[DFT-PBE] Li2PdBr4 [P4/mmm] (remark: without LO-TO splitting): highest optical phonon frequency at Γ = 265 cm⁻¹
[DFT-PBEsol] CdMg2O3 [P3m1]: cell volume per atom = 13.3 Å3/atom
[MACE-MPA-0 (machine-learned potential)] PbSi4C4Sn [Imm2]: K0 = 135 GPa
[WC] NaCl-type SrTe: me* = 0.33 m₀
[EAM (force field)] ordered W0.5Mo0.5 [Cmmm], -1.5% (010) biaxial strain: lowest q = 0 optical phonon frequency ν_opt (minus sign if imaginary) = 158.5 cm⁻¹
[PET-OMat-S (machine-learned potential)] ZnCd2Hg3S3Te3 [Cm], +0.5% (001) biaxial strain: strain energy per atom = 0.360 meV atom⁻¹, average in-plane stress (tensile positive) = 0.378 GPa
[MACE-MPA-0 (machine-learned potential)] Ba2LaTaO6 [C2/m]: isotropic shear modulus μ (Hill approximation) = 45.31 GPa, Young's modulus (Voigt–Reuss–Hill average) = 121.2 GPa, isotropic Poisson ratio (VRH) = 0.337, longitudinal wave velocity of the polycrystalline aggregate = 5.165 km s⁻¹, shear sound speed (polycrystalline) = 2.562 km s⁻¹, θD from the mean sound velocity = 335.5 K
[PBE+U] CdMn3Rh8O16 [P-4m2]: a-axis lattice constant = 6.199 angstrom, c-axis length = 8.774 angstrom